Calculated properties

| Crystal | Space group | Case | Functional | Cell volume per atom [Å3/atom] |
|---|---|---|---|---|
| CaAlF6 | Fm-3m, cubic | - | r²SCAN-L | 16.4 |
| In4SiGeS10 | P1 | - | PET-OMat-S (machine-learned potential) | 29.3 |
| Cd6STe5 | C2/m | - | MACE-MPA-0 (machine-learned potential) | 28.7 |
| Mg5PdIn2 | I4/mmm | +0.5% biaxial strain in the (001) plane | DFT (PBEsol) | 20.0 |